First-principles data

- SrAgAlGa5 (P4mm): HSE06 calculated E_gap 0.00 eV
- Ba2AuO2Cl (R-3m), Se-on-Cl substitution, 1 out of 7: PBEsol total spin magnetic moment of the cell 1 Bohr magnetons, largest single-site spin moment (m_max) 0.092 Bohr magnetons
- (001) ScRhAs surface (Pnma), d_slab = 11.2 Å: PET-MAD-S 1.6 (machine-learned potential) E_surf 1.85 J m-2
- scheelite-type ScVO4, Ni-on-vanadium substitution, 1 out of 4: r2SCAN+rVV10 total spin magnetic moment of the cell 3 Bohr magnetons
- Sr2SiO4 (P21/m), (010) surface, 14.2 Å film: PBEsol ionization energy 5.66 eV
- CoPt2Pd (P4/mmm): PBEsol (remark: without LO-TO splitting) highest optical phonon frequency at Γ 257 cm^-1
- L12 TiPd3, Nb-on-Ti substitution, 1 out of 8: PBEsol substitution energy 1.37 eV
- (010) RhBi2 surface (P-1), d_slab = 12.8 Å: r²SCAN mean nearest-neighbour distance 2.709 angstrom, film thickness measured between the outermost atomic centers 12.65 angstrom, minimum interatomic distance 2.620 angstrom